Calculated properties

## SiH2Cl2 on an initially clean (10-10) surface of AlN, coverage 1.08 × 10¹⁴ cm⁻², molecular state
r2SCAN+rVV10 results
remark: at best metastable, as a reacted form is lower in r2SCAN+rVV10
E_def,surf: 0.07 eV
adsorbate distortion energy: 0.07 eV
interaction energy between the deformed adsorbate and the deformed surface: -1.04 eV
E_ads,nl (nonlocal dispersion part of the adsorption energy): -0.33 eV
change in zero-point energy upon adsorption: 0.01 eV
highest harmonic ν̃ of the adsorbate: 2351 cm^-1

## reaction SiN(CH3)2* → N(CH3)2* + Si* on Si-terminated hexagonal MoSi2(10-11)
harmonic transition-state theory on r2SCAN+rVV10//rev-vdW-DF2 results
remark: the same calculation in rev-vdW-DF2 missed its lab check on barriers
log10(k_f/s⁻¹) at 200 °C: 2.8
log10(k_f/s⁻¹) at 300 °C: 4.4
log10(k_f/s⁻¹) at 400 °C: 5.6
log10 of the reverse rate constant in s⁻¹ at 300 °C, per site at unit coverages: 5.0

## cleavage of hydrogen from surface-bound CH3CHC, with CH2CHC and H both staying adsorbed, on Mo3Si(110) terminated by silicon
harmonic transition-state theory on RPBE//rev-vdW-DF2 results
log10(k_f/s⁻¹) at 200 °C: 3.0
log10(k_f/s⁻¹) at 300 °C: 4.7
log10(k_f/s⁻¹) at 400 °C: 6.0
log10 of the reverse rate constant in s⁻¹ at 300 °C, per site at unit coverages: 8.8

## β-Si3N4 in P63/m, interstitial Fe, charge +2, spin 2, about Ci symmetry, nucleus: Si with 4 N at 1.70 to 1.77 Å, 2.83 Å from the atom with the most spin, mean of 2 alike, the higher in isotropic coupling's size of 2 such
r2SCAN on HSE06 geometries results
remark: the isotropic part lacks core polarization
isotropic ²⁹Si hyperfine parameter A_iso: 0.00 MHz
silicon-29 dipolar hyperfine coupling constant (A∥ − A_iso)/2: -0.61 MHz